At the transition-state theory on rev-vdW-DF2//r2SCAN+rVV10 (no better than guessing on published processes) level, the initial uptake of tricarbonyl(trimethylenemethane)ruthenium after the inhibitor trimethoxy(propyl)silane (100 Pa; a full layer wherever it stays) on clean Ru(0001) vs. amorphous SiO2 with 4.1 OH/nm² (precursor at 10 Pa) (remark: this method missed its lab check on sticking probabilities; first steps on ideal surfaces, not a film's selectivity; one patch of a glass that a learned potential made; the limits are for a further step that takes 1 s or no time; the reference surface relaxed to a lower form; the slab has a lower form; this approach missed its lab check on selectivity; uptake on Ru(0001) may be too high) shows a lower limit of log10 of the uptake rate on Ru(0001) over that on SiO2 (250 °C) of -1.0, a lower limit of log10 of the uptake rate on Ru(0001) over that on SiO2 (350 °C) of -0.8, a upper limit of log10 of the uptake rate on Ru(0001) over that on SiO2 (250 °C) of 1.4 and a upper limit of log10 of the uptake rate on Ru(0001) over that on SiO2 (350 °C) of 3.3.